When Be on Si's site next to vanadium (V, which isn't a vacancy) on Si's site in 4H-SiC (space group P63mc) (4H polytype, charge 0, spin 1/2, on the hexagonal site of Si and the quasi-cubic site of Si, about C1 symmetry, nucleus: V with 4 C at 1.85 to 1.97 Å, part of the defect, 4.45 Å from the atom with the most spin) is calculated with DD-PBE0 on HSE06 geometries (remark: not checked against measurements), the vanadium-51 quadrupolar coupling CQ is -3.70 MHz.
We ran DD-PBE0 on HSE06 geometries on vanadium (V, which isn't a vacancy) on Si's site in beta-Si3N4 (space group P63/m) (charge 0, spin 1/2, about Cs symmetry, nucleus: V with 4 N at 1.84 to 1.87 Å, part of the defect and with the most spin) (remark: not checked against measurements) and found that its vanadium-51 quadrupolar coupling CQ is 6.15 MHz.